Calculated properties

formula	space group	case	method	remark	static dielectric constant κ
SrAgO2	C2/m, #12	+1.2% uniaxial strain along [001]	DFT-PBEsol	doubtful	19.1
Ga3VO7	R3m, #160	-	DFT-PBEsol	-	10.6